Calculated properties

According to r2SCAN, Ti3Mo3B4(012) (space group Amm2) has a surface energy γ of 3.42 J/m2.
According to r2SCAN+rVV10, MnP-type platinum monogermanide(011) has a surface energy γ of 1.25 J/m2.
According to r2SCAN, Sr9Pb3O2(11-20) (space group P-3m1) has a surface energy γ of 0.56 J/m2.
At the r2SCAN level, YAu6Si2(102) (space group P4/mmm) shows a surface energy γ of 1.01 J/m2.
According to r2SCAN, Pd5Se4(130) (space group I4/m) (remark: perhaps lowered by a distortion) has a surface energy γ of 0.42 J/m2.
At the r2SCAN level, the (111) surface of Ga8SbP7 (space group F-43m) (remark: may be polar) shows a surface energy γ of 1.18 J/m2.
At the r2SCAN level, CdBeSi2N4(110) (space group I-4) shows a surface energy γ of 1.96 J/m2.
According to r2SCAN, CdAl5O8(111) (space group F-43m) (remark: perhaps lowered by a distortion) has a surface energy γ of 0.50 J/m2.